First-principles data

HgGaSTe [P-3m1]; r2SCAN+D3(BJ); average volume per atom 25.4 Å^3/atom
NaYRuH6 [F-43m], biaxial ε∥ = -0.8%, (111) plane; r2SCAN; average volume per atom 9.4 Å^3/atom
KTlAg4Nb2S8 [Pm]; HSE06; average volume per atom 29.6 Å^3/atom
ordered W0.375Mo0.625 [C2]; PET-OMAD-S (machine-learned potential); average volume per atom 15.5 Å^3/atom
BiInS3 [P2_1/m], biaxial ε∥ = -0.8%, (010) plane; r2SCAN; average volume per atom 25.5 Å^3/atom
SbGa3N2As2 [P3m1]; MS-PBEl; average volume per atom 17.3 Å^3/atom
TaVNbRu [P4mm]; MACE-MPA-0 (machine-learned potential); average volume per atom 16.0 Å^3/atom
BaRu2Sn [R-3m]; r2SCAN+D3(BJ)-ATM; average volume per atom 26.4 Å^3/atom
Au2ZnSnSeTe3 [Cm]; HSE06; average volume per atom 30.2 Å^3/atom
KO8 [I4mm]; LDA; average volume per atom 13.7 Å^3/atom
MnAu4 [I4/m]; PBEsol; average volume per atom 16.4 Å^3/atom
La2AgC [R-3m]; mBEEF; average volume per atom 24.8 Å^3/atom
YScIn2N4 [Pmm2], uniaxial strain ∥ [001]: -3%; PBEsol; average volume per atom 12.5 Å^3/atom
Heusler FeCo2Ge [Fm-3m], uniaxial strain ∥ [110]: +2.4%; SevenNet-0 (machine-learned potential); average volume per atom 11.8 Å^3/atom
half-Heusler LiZnAs, P = 4.5 GPa; r2SCAN; average volume per atom 16.1 Å^3/atom
Ca2Pd2Cd [Immm]; vdW-DF-cx; average volume per atom 22.0 Å^3/atom